First-principles data

DFT-PBE run on Mg3Al3Cd (space group Cm) finished: density of states N(E) averaged over approximately E_F ± 0.4 eV = 0.357 states/eV per atom